Calculated properties

Formula & Space group & System & Theory & Average DOS within approximately ±0.4 eV of the Fermi level [states/eV per atom] \\
\hline
AgGaAl$_5$ & P4/mmm & Hg substituting for Ga (HgGa), 1 in 4 & PBEsol+D3(BJ) & 0.393 \\
Nb6MoRu & I4/mmm & Au substituting for Ru, 1 in 4 & HSE06 hybrid DFT & 0.570 \\